Calculations on ZnGa11N12 [P31m] with r2SCAN yield a volume of 11 Å³/atom.

Calculations on Na3WO5 [P21/c] with r²SCAN+U yield a formation energy of -2.0 eV/atom.

With r2SCAN, we obtain for Nb2O4Rb [Amm2] a magnetic moment of 0.0 μB/atom.

Calculations on the (111) surface of Li2RhSb [F-43m] with RPBE yield an adsorption energy of H by RPBE of -0.44 eV.

With HSE06, we obtain for As3BiO6 [R-3m] a computed least direct gap of 4.82 eV, a computed band gap with spin-orbit coupling of 4.34 eV, a density of 4.63 g/cm³ and an energy above competing phases of 28 meV/atom.

With r²SCAN+U, we obtain for a neutral vacancy on the O sublattice in sarcopside-type Ni3O8P2 [P2_1/c] a change of the net moment by a vacancy of 0.00 μB.

With r2SCAN, we obtain for MnTiN2 [P4/mmm] a density of 5.79 g/cm³, an energy above competing phases of 0 meV/atom, a cohesive energy of 5.64 eV/atom and a states at Fermi level of 0.34 per eV per atom.

Calculations on In4O8Ti [R3] with HSE06 yield a computed least direct gap of 3.50 eV and a computed band gap with spin-orbit coupling of 3.42 eV.